First-principles data

CH₃N₃O₂Se (space group P1̄) by r2SCAN+D3(BJ) (remark: doubtful) → orientationally averaged effective hole mass (harmonic average) 3.727 m_e
YGeTaO6 (space group P-31c), on the lattice of YTiTaO6 by DFT (r2SCAN) → average nearest-neighbour interatomic distance 1.971 Å, average nearest-neighbor distance at the 6-coordinate Ge site 1.916 Å